compound; symmetry; method; enthalpy of formation [eV per atom]; lab value
Re2I3Cl5; P2/c; r²SCAN+rVV10; -0.56; -
Li2MnFe2O5; C2; r2SCAN; -1.91; -
MnFeSe2; P-3m1; r2SCAN; -0.57; -
Mg7NiO8; P4/mmm; r²SCAN+U; -2.83; -
Ba6Nb2O11; P1; PBE; -2.78; -
PbGeTeS; Pc; PBE; -0.30; -
K2NbVCl6; P-3m1; r²SCAN+rVV10; -1.84; -
Sb; P4132; PBE; 0.26; Sb (amorphous, IV, explosive): formation enthalpy = 2.54 kcal/mol (298 K, relative to crystalline Sb III)
MnSe2; Pnnm; r²SCAN+rVV10; -0.60; MnSe2 (Pa-3): formation enthalpy = -40 kcal/mol
FrGdV2O7; R3m; r2SCAN; -2.88; -
UNiSi; Pnma; r2SCAN; -0.55; -
LuMgAg; P-62m; r2SCAN; -0.24; -
ThRh6SbAs3; P-6m2; r2SCAN; -0.72; -
Cs10Cu2Te2Se5; Cm; PBE; -0.93; -
LaTl2; Cmmm; r2SCAN; -0.45; -
Gd2Co6Ni11; R-3m; PBE; -0.12; -